{"compound": "orthorhombic KP5", "space_group": "Pmc21, #26", "method": "r2SCAN+rVV10 shifted to the HSE06 gap", "long-wavelength index of refraction": 2.72, "electronic dielectric constant": 7.39, "refractive index n (λ = 589 nm)": 3.15, "static electronic birefringence": 0.327, "589 nm birefringence": 0.749, "photon energy hν at the 1 per micron onset of direct absorption [eV]": 2.03}
{"compound": "orthorhombic La2PtAuZn4", "space_group": "Amm2, #38", "method": "r²SCAN", "unscreened free-electron (Drude) plasma energy [eV]": 3.81, "minimum Drude plasma frequency over polarization directions [eV]": 3.07, "energy of the lowest-lying plasmon [eV]": 12.56, "localized surface plasmon resonance quality factor −ε1/ε2 at 633 nm": 0.04, "solar-weighted absorptance of an optically thick sample [%]": 40, "visible transmittance T_vis at a film thickness of 10 nm [%]": 23}